Calculated properties

1. Na2Pb2O3 [#199]: r2SCAN hole mass in the heaviest direction 0.23 mₑ, holes' distance to the next band at their edge 2.10 eV, electrons' least distance to the next band, among the states near their edge 0.59 eV, holes' least distance to the next band, among the states near their edge 1.91 eV, distance from the electrons' edge to the other spin's 0.00 eV, distance from the holes' edge to the other spin's 0.00 eV
2. Mn2SnSeS3 [#38]: r2SCAN+rVV10 hole mass in the heaviest direction 1.35 mₑ, holes' distance to the next band at their edge 0.16 eV, electrons' least distance to the next band, among the states near their edge 1.88 eV, holes' least distance to the next band, among the states near their edge 0.07 eV
3. BaSrO2 [#59]: a calculation of effective masses (r2SCAN on HSE06's structure, without spin-orbit coupling) (remark: or more) hole mass in the heaviest direction 50 mₑ
4. Ba2CdAs2 [Cmc21]: r2SCAN+rVV10 hole mass in the heaviest direction 1.24 mₑ, holes' distance to the next band at their edge 0.17 eV, electrons' least distance to the next band, among the states near their edge 0.77 eV, holes' least distance to the next band, among the states near their edge 0.11 eV, mean mass of the heavier carrier 0.47 mₑ, contrast between the electrons' and the holes' directions 6.7
5. LiAgY2S4 [#166]: r2SCAN hole mass in the heaviest direction 1.34 mₑ, holes' distance to the next band at their edge 0.40 eV, complexity factor of the holes 9.5
6. Al4CO4 [#82]: r2SCAN hole mass in the heaviest direction 7.09 mₑ, holes' distance to the next band at their edge 0.47 eV, electrons' least distance to the next band, among the states near their edge 2.20 eV, holes' least distance to the next band, among the states near their edge 0.12 eV
7. orthorhombic SiSe2: r2SCAN+rVV10 hole mass in the heaviest direction 3.44 mₑ, holes' distance to the next band at their edge 0.84 eV, electrons' least distance to the next band, among the states near their edge 1.47 eV, holes' least distance to the next band, among the states near their edge 0.69 eV
8. CsSb2Br7 [I4/mmm]: r2SCAN+rVV10 (remark: or more) hole mass in the heaviest direction 50 mₑ